Compound, Space group, Case, Method, Energy in RPBE above the mixture of its competing phases [meV per atom]
SrCd2Si2, "I4/mmm, No. 139", compare: mixture, RPBE against the same mixture, 36